{"compound": "glassy GeSe2", "system": "reaction Ge-Se + H2O → Ge-OH + H-Se of one molecule with one Ge-Se bond, single reaction site picked for a low TS: breaking bond 2.41 Å, first shell of attacked Ge 4 Se, first shell of leaving Se 2 Ge, angle at leaving atom 108°", "method": "r2SCAN on r2SCAN+rVV10 geometries", "remark": "barely checked against measurements; a learned potential made the glass; probably about 0.2 eV too low, to judge by coupled cluster on molecules; the highest of 2 saddles", "relative TS energy ΔE_TS (w.r.t. the gas-phase reactant and guest-free glass) [eV]": 0.41, "transition-state energy above the molecule's lowest state beside the bond [eV]": 0.67}